Simulation summary

cubic ZnTe (zinc telluride) (space group F-43m), Cd_Zn at the Zn core of the 30° Shockley partial dislocation, Burgers vector 1/6⟨112⟩, line along ⟨110⟩, glide plane (111), core structure: glide set, unreconstructed, one defect per 17.3 Å of line / r²SCAN / distance from Cd to its nearest atom (at the core, charge 0) 2.80 Å / Löwdin charge of Cd (at the core, charge 0) 1.18 e / distance of its best site from the core's centre (charge 0) 4.2 Å / excess Voronoi volume of its best site in the clean core (charge 0) 4.2 %